compound  space group  case  functional  remark  result
Sn6GeSi5  Pm  neutral F interstitial, 24-atom cell  r2SCAN meta-GGA  -  largest atomic shift in the host crystal 0.211 Å
tetragonal Pd6TaMg  P4/mmm  In_Mg center, 1/4 substitution  DFT (PBEsol)  -  ΔE_sub -0.03 eV
Mg2ScZn  I4/mmm  (100) surface, 6.8 Å film  HSE06 hybrid DFT  doubtful: it includes the strain energy of another functional's geometry  surface energy 1.12 J/m2
monoclinic Zn4Mg4S7Se  Pm  neutral V_S center (site 7 of 7), periodic cell with 32 atoms  r2SCAN meta-GGA  -  calculated maximum gap around the Fermi energy 1.834 eV; calculated energy of the lowest unoccupied state relative to the highest occupied state 1.834 eV
monoclinic Li4SeO5(001) slab  C2/c  d_slab = 11.6 Å  HSE06 hybrid DFT  -  average nearest-neighbor distance 1.798 Å; film thickness t from the outermost nuclear positions 10.35 Å; shortest interatomic distance d_min 1.680 Å
hexagonal AlCu2Ti(10-10) slab  P63/mmc  d_slab = 10.6 Å  r2SCAN meta-GGA  -  average nearest-neighbor distance 2.456 Å; film thickness t from the outermost nuclear positions 9.193 Å; shortest interatomic distance d_min 2.361 Å
tetragonal MoSrO4  -  Er_Mo center, 1/4 substitution  DFT (PBEsol)  -  length of lattice vector c 11.75 Å; average distance from the impurity site to the 4 nearest atoms 2.030 Å; atomic volume change ΔΩ/Ω0 1.643 %
Mo  -  Sc_Mo center, 1/32 substitution  DFT (PBEsol)  doubtful  ΔE_sub -0.27 eV
rock salt RaO  -  -  r2SCAN meta-GGA  -  mean atomic volume 23.5 Å³/atom
MgPt5Ga  P4/mmm  -  HSE06 hybrid DFT  -  near-Fermi-level density of states (DOS, window half-width ≈ 0.4 eV) 0.557 states/eV per atom
tetragonal NpAs2  P4/nmm  neutral V_As center (8-fold site), periodic cell with 24 atoms  DFT (PBEsol)  -  near-Fermi-level density of states (DOS, window half-width ≈ 0.4 eV) 2.044 states/eV per atom; spin polarization near the Fermi level 80.90 %; total spin magnetic moment of the cell 23.62 μ_B; maximum local spin moment 2.863 μ_B
tetragonal V2S  P4/nmm  -  r²SCAN+D3(BJ)  -  near-Fermi-level density of states (DOS, window half-width ≈ 0.4 eV) 0.664 states/eV per atom
orthorhombic Cd2BeSeTe2  Imm2  -  DFT (PBEsol)  -  calculated maximum gap around the Fermi energy 0.852 eV; calculated energy of the lowest unoccupied state relative to the highest occupied state 0.852 eV
tetragonal Zn3TiZr2(101) slab  P4/mmm  d_slab = 12.2 Å  HISS  doubtful: it includes the strain energy of another functional's geometry  surface energy 2.14 J/m2
MoPt2Ag  P4/mmm  -  HISS+SOC  -  near-Fermi-level density of states (DOS, window half-width ≈ 0.2 eV) 0.384 states/eV per atom; Fermi-surface average of vF 6.834 10⁵ m/s
monoclinic Co6SiGe3  Cm  -  r2SCAN meta-GGA  -  formation enthalpy -0.02 eV atom⁻¹
monoclinic Tl2TeCl2Br4  C2/m  -  r²SCAN+rVV10  -  formation enthalpy -0.94 eV atom⁻¹
tetragonal Ag4PtPdY6  I4/mmm  -  DFT-LDA  doubtful: it includes the strain energy of another functional's geometry  formation enthalpy -0.57 eV atom⁻¹
tetragonal Rh2MnTi(110) slab  P4/mmm  d_slab = 6.5 Å  SevenNet-l3i5 (machine-learned potential)  -  surface energy 1.54 J/m2
orthorhombic Mg2OS  Pmmn  Po_S center, 1/8 substitution  r2SCAN meta-GGA  -  ΔE_sub 3.13 eV
perovskite YGaO3  Pnma  Se substituting for O (4-fold site), 1 in 24  SevenNet-l3i5 (machine-learned potential)  -  ΔE_sub 5.13 eV
orthorhombic Mo5Nb6Ge  Immm  -  DFT (PBEsol)  -  near-Fermi-level density of states (DOS, window half-width ≈ 0.4 eV) 0.627 states/eV per atom; modulus of rigidity (Hill average) 78.81 GPa; Hill-averaged Young's modulus 211.3 GPa; Poisson's ratio (Voigt–Reuss–Hill average) 0.340; polycrystalline longitudinal sound velocity 5.878 km/s; isotropic aggregate VS 2.891 km/s
monoclinic SnSrS2  P21/m  -  GW (G₀W₀@r²SCAN)  -  calculated energy gap 0.92 eV
triclinic AuSbS2  P-1  -  optPBE-vdW  -  calculated maximum gap around the Fermi energy 0.603 eV; calculated energy of the lowest unoccupied state relative to the highest occupied state 0.603 eV
cubic InMgSrBa  F-43m  Zn_Mg center, 1/8 substitution  r2SCAN meta-GGA  -  near-Fermi-level density of states (DOS, window half-width ≈ 0.4 eV) 0.748 states/eV per atom
tetragonal CrW4V5(110) slab  P4/mmm  d_slab = 6.4 Å  r2SCAN meta-GGA  -  near-Fermi-level density of states (DOS, window half-width ≈ 0.2 eV) 1.073 states/eV per atom
tetragonal NiRhMo2  I4/mmm  -  DFT-LDA  -  near-Fermi-level density of states (DOS, window half-width ≈ 0.2 eV) 0.964 states/eV per atom; Fermi-surface average of vF 3.515 10⁵ m/s; modulus of rigidity (Hill average) 126.3 GPa; Hill-averaged Young's modulus 331.9 GPa; c11 382.7 GPa; c12 279.4 GPa
rhombohedral VIn2MgO6  R3  -  DFT-LDA  -  near-Fermi-level density of states (DOS, window half-width ≈ 0.4 eV) 0.354 states/eV per atom; spin polarization near the Fermi level 95.50 %; maximum local spin moment 0.914 μ_B
A15 AuV3  -  In_Au center, 1/8 substitution  r2SCAN meta-GGA  -  ΔE_sub 0.53 eV
Y2LuScO6  P21/c  -  SevenNet-l3i5+D3(BJ) (machine-learned potential)  -  mean atomic volume 12.9 Å³/atom
orthorhombic AlNaP2S6  Fdd2  neutral Al_Na center, periodic cell with 40 atoms  HSE06 hybrid DFT  -  calculated energy of the lowest unoccupied state relative to the highest occupied state 1.783 eV
monoclinic Sn3NbS8  C2/m  2D sheet, 1 layer thick  BEEF-vdW  -  near-Fermi-level density of states (DOS, window half-width ≈ 0.2 eV) 0.179 states/eV per atom